| Crystal | Symmetry | Theory | Remark | Highest Γ-point phonon frequency [cm⁻¹] |
|---|---|---|---|---|
| K2TeS2 | Imm2 | r2SCAN+rVV10 | without LO-TO splitting | 290 |
| BiOBr2 | C2/m | r2SCAN+D4 | without LO-TO splitting | 486 |
| B3As2PO12 | C2 | r2SCAN | without LO-TO splitting | 1234 |
| ZrNbO3(PO4) | P-3 | r2SCAN | without LO-TO splitting | 1148 |